- trigonal TaBiSrO$_{6}$ in P$\bar{3}$1c: r2SCAN shifted to the HSE06 gap lowest photon energy with direct absorption coefficient α$_{dir}$ ≥ 1 μm⁻¹ 3.30 eV, computed energy difference ΔE (absorption onset minus band gap) 0.20 eV, lowest photon energy with direct absorption coefficient α$_{dir}$ ≥ 10 μm⁻¹ 3.84 eV, direct absorption coefficient at 589 nm 0.00 per μm, limiting efficiency of a 0.5-micrometre-thick solar cell based on the direct absorption spectrum 2.2 %
- CsNpF5 in C2/c: r2SCAN V/N 27 Å³ per atom